- amorphous indium zinc oxide with an atomic In:Zn ratio of 1:2, O atom (bonded to 1 In and 3 Zn; 3.27 Å from the defect) at an O vacancy (charge 0; the missing O was bonded to 2 In and 2 Zn; nearest metals Zn at 1.7 Å, In at 1.8 Å, In at 2.1 Å, Zn at 2.9 Å and Zn at 3.5 Å): r2SCAN (remark: not checked against measurements; a learned potential made the glass; it may ionize in a larger cell; with the core hole its sign may differ) initial-state O 1s binding-energy shift (relative to its element's mean in the defect-free film) 0.45 eV, initial-state O 1s binding-energy shift (relative to the same atom without the defect) -0.09 eV
- H_i in a-In-Ga-O (In:Ga = 1:2), 180-atom sample no. 3: HSE06 + transition-state theory with r²SCAN prefactors (remark: a learned potential made the glass; the activation energy is too high, to judge by measurements) log10 of the defect's diffusivity in cm²/s (charge +1, at 100 °C) -16.8, log10 of the defect's diffusivity in cm²/s (charge +1, at 200 °C) -13.5, log10 of the defect's diffusivity in cm²/s (charge +1, at 300 °C) -11.3, log10 of the defect's diffusivity in cm²/s (charge +1, at 400 °C) -9.8
- the gas-phase reaction MgEt2 → MgHEt + C2H4: ωB97M-V//PBE0-D3(BJ) (remark: not checked against measurements) activation enthalpy at 298 K (one step) 136.5 kJ/mol, Gibbs energy of activation at 298 K and 1 bar (one step) 140 kJ/mol, Gibbs energy of activation at 500 K and 1 bar (one step) 142 kJ/mol, Gibbs energy of activation at 700 K and 1 bar (one step) 144 kJ/mol
- CO adsorbed on θ-TaN(0001), with a full layer of NH in the places of the next N, coverage 1.12 per nm², intact: rev-vdW-DF2 (remark: an idealized termination; a bond of the surface opens) shortest bond from adsorbate C to surface N 1.23 Å